We ran RPBE on C [Fd-3m] (in compression along [111], other stresses relaxed) and found that its true compressive stress (at 24% compressive strain) is 458.2 GPa, its true compressive stress (at 26% compressive strain) is 496.0 GPa, its true compressive stress (at 27.1% compressive strain) is 497.7 GPa, its true compressive stress (at 27.6% compressive strain) is 497.2 GPa, its true compressive stress (at 28% compressive strain) is 488.2 GPa and its true compressive stress (at 28.5% compressive strain) is 483.2 GPa.

We ran DFT (PBEsol) on AlN [P6$_3$mc] (wurtzite-type, compressed along [2$\bar{1}$$\bar{1}$0] with transverse and shear stresses relaxed to zero) and found that its true compressive stress (at 0.8% compressive strain) is 2.59 GPa, its true compressive stress (at 2% compressive strain) is 6.64 GPa, its true compressive stress (at 4% compressive strain) is 14.1 GPa, its true compressive stress (at 6% compressive strain) is 22.3 GPa, its true compressive stress (at 8% compressive strain) is 31.4 GPa and its true compressive stress (at 10% compressive strain) is 41.7 GPa.

When WSi$_2$ [I4/mmm] (C11b crystal, compressed along [110], cell otherwise free to relax) is calculated with RPBE (remark: past the first instability in r2SCAN), the true compressive stress (at 16% compressive strain) is 88.3 GPa, the true compressive stress (at 17.2% compressive strain) is 88.7 GPa, the true compressive stress (at 17.6% compressive strain) is 88.6 GPa, the true compressive stress (at 18% compressive strain) is 88.3 GPa, the true compressive stress (at 18.5% compressive strain) is 86.7 GPa and the true compressive stress (at 19% compressive strain) is 84.4 GPa.

We ran DFT (PBEsol) on TaN [P$\bar{6}$m2] (WC-type crystal, [10$\bar{1}$0] compressive loading, cell otherwise free to relax) and found that its true compressive stress (at 12% compressive strain) is 83.5 GPa, its true compressive stress (at 14% compressive strain) is 96.3 GPa, its true compressive stress (at 16% compressive strain) is 102.9 GPa, its true compressive stress (at 16.6% compressive strain) is 103.3 GPa, its true compressive stress (at 17% compressive strain) is 103.0 GPa and its true compressive stress (at 17.5% compressive strain) is 102.3 GPa.

When NiSi [Pnma] (MnP prototype, lattice parameters b < a < c, [001] compression with the remaining stresses relaxed to zero) is calculated with DFT (PBEsol) (remark: not well converged with the k-mesh, so an early peak may not be real), the true compressive stress (at 8.5% compressive strain) is 7.30 GPa, the true compressive stress (at 9% compressive strain) is 7.17 GPa, the true compressive stress (at 10% compressive strain) is 7.52 GPa and the true compressive stress (at 12% compressive strain) is 9.00 GPa.

When Co [P6$_3$/mmc] ([10$\bar{1}$0] compression with full transverse and shear relaxation) is calculated with RPBE, the true compressive stress (at 7.7% compressive strain) is 15.8 GPa, the true compressive stress (at 8% compressive strain) is 15.3 GPa, the true compressive stress (at 8.2% compressive strain) is 14.7 GPa, the true compressive stress (at 8.5% compressive strain) is 12.0 GPa, the true compressive stress (at 9% compressive strain) is 8.57 GPa and the true compressive stress (at 10% compressive strain) is 0.40 GPa.

When W [Im$\bar{3}$m] ([110] compression with full transverse and shear relaxation) is calculated with RPBE, the true compressive stress (at 0.8% compressive strain) is 3.00 GPa, the true compressive stress (at 2% compressive strain) is 7.58 GPa, the true compressive stress (at 4% compressive strain) is 15.5 GPa, the true compressive stress (at 6% compressive strain) is 23.0 GPa, the true compressive stress (at 8% compressive strain) is 30.1 GPa and the true compressive stress (at 10% compressive strain) is 35.0 GPa.

When Si [Fd$\bar{3}$m] ([110] compression with full transverse and shear relaxation) is calculated with DFT (PBEsol), the true compressive stress (at 0.8% compressive strain) is 1.28 GPa, the true compressive stress (at 2% compressive strain) is 3.29 GPa, the true compressive stress (at 4% compressive strain) is 6.79 GPa, the true compressive stress (at 6% compressive strain) is 10.4 GPa, the true compressive stress (at 8% compressive strain) is 13.7 GPa and the true compressive stress (at 10% compressive strain) is 16.3 GPa.

We ran DFT (PBEsol) on Al$_2$O$_3$ [R$\bar{3}$c] (corundum crystal structure, unconfined compression parallel to [0001], other σ$_{ij}$ = 0) and found that its true compressive stress (at 12% compressive strain) is 51.8 GPa, its true compressive stress (at 14% compressive strain) is 60.8 GPa, its true compressive stress (at 16% compressive strain) is 69.2 GPa, its true compressive stress (at 18% compressive strain) is 78.6 GPa, its true compressive stress (at 20% compressive strain) is 86.8 GPa and its true compressive stress (at 22% compressive strain) is 96.4 GPa.

When NiAl [Pm$\bar{3}$m] ([111] compression with full transverse and shear relaxation) is calculated with RPBE (remark: past the first instability in r2SCAN), the true compressive stress (at 12% compressive strain) is 58.3 GPa, the true compressive stress (at 14% compressive strain) is 75.1 GPa, the true compressive stress (at 16% compressive strain) is 94.3 GPa, the true compressive stress (at 18% compressive strain) is 116.7 GPa, the true compressive stress (at 20% compressive strain) is 142.6 GPa and the true compressive stress (at 22% compressive strain) is 172.7 GPa.

When GaN [P63mc] (wurtzite structure, in compression along [2-1-10], other stresses relaxed) is calculated with DFT (r2SCAN), the true compressive stress (at 12% compressive strain) is 46.8 GPa and the true compressive stress (at 14% compressive strain) is 57.7 GPa.

We ran RPBE on Ta [Im$\bar{3}$m] ([110] compression with full transverse and shear relaxation) and found that its true compressive stress (at 10.9% compressive strain) is 12.4 GPa, its true compressive stress (at 12% compressive strain) is 12.1 GPa and its true compressive stress (at 14% compressive strain) is 8.55 GPa.

When Al [Fm$\bar{3}$m] ([110] compression with full transverse and shear relaxation) is calculated with DFT (r2SCAN), the true compressive stress (at 0.8% compressive strain) is 0.98 GPa, the true compressive stress (at 2% compressive strain) is 2.62 GPa, the true compressive stress (at 4% compressive strain) is 5.83 GPa, the true compressive stress (at 6% compressive strain) is 10.0 GPa, the true compressive stress (at 8% compressive strain) is 15.4 GPa and the true compressive stress (at 10% compressive strain) is 21.9 GPa.

When InP [F$\bar{4}$3m] ([110] compression with full transverse and shear relaxation) is calculated with DFT (r2SCAN), the true compressive stress (at 0.8% compressive strain) is 0.76 GPa, the true compressive stress (at 2% compressive strain) is 1.91 GPa, the true compressive stress (at 4% compressive strain) is 3.96 GPa, the true compressive stress (at 6% compressive strain) is 6.17 GPa, the true compressive stress (at 8% compressive strain) is 8.58 GPa and the true compressive stress (at 10% compressive strain) is 11.2 GPa.

We ran DFT (r2SCAN) on HfO$_2$ [P2$_1$/c] (monoclinic baddeleyite, a < b < c, β = 100°, under uniaxial compressive stress along [100]) and found that its true compressive stress (at 0.8% compressive strain) is 1.92 GPa, its true compressive stress (at 2% compressive strain) is 4.67 GPa, its true compressive stress (at 4% compressive strain) is 8.87 GPa, its true compressive stress (at 6% compressive strain) is 12.4 GPa, its true compressive stress (at 8% compressive strain) is 15.4 GPa and its true compressive stress (at 10% compressive strain) is 17.0 GPa.

We ran DFT (r2SCAN) on LiNbO3 [R3c] (LiNbO3-type structure, in compression along [0001], other stresses relaxed) (remark: past the first instability in r2SCAN) and found that its true compressive stress (at 27% compressive strain) is 53.6 GPa, its true compressive stress (at 28% compressive strain) is 54.9 GPa, its true compressive stress (at 28.5% compressive strain) is 55.3 GPa, its true compressive stress (at 29% compressive strain) is 55.9 GPa, its true compressive stress (at 29.5% compressive strain) is 56.4 GPa and its true compressive stress (at 30% compressive strain) is 57.3 GPa.